First-principles data

1. AlLi2BSe4 (I-4, #82): PET-OMAD-S+D3(BJ) (machine-learned potential) lowest zone-centre optic mode frequency (negative when imaginary) 70.72 1/cm
2. PtNiSi4 (P2_12_12, #18): MACE-MPA-0 (machine-learned potential) lowest zone-centre optic mode frequency (negative when imaginary) 92.21 1/cm
3. Cs2SCl2Br4 (I4/mmm, #139): PBEsol lowest zone-centre optic mode frequency (negative when imaginary) 40.23 1/cm
4. ZrLi2Rb2Te4 (C222, #21): PBEsol lowest zone-centre optic mode frequency (negative when imaginary) 30.56 1/cm
5. GaIn4P4As (I-4m2, #119): r2SCAN lowest zone-centre optic mode frequency (negative when imaginary) 48.43 1/cm
6. Ni2NbTi3 (P4/mmm, #123): PBEsol lowest zone-centre optic mode frequency (negative when imaginary) 96.30 1/cm
7. Ni6Hf4CdMg3 (Pm, #6): PET-OMat-S (machine-learned potential) lowest zone-centre optic mode frequency (negative when imaginary) 62.25 1/cm
8. Na2SiS3 (C2/m, #12): PET-MAD-S 1.6 (machine-learned potential) lowest zone-centre optic mode frequency (negative when imaginary) -25.36 1/cm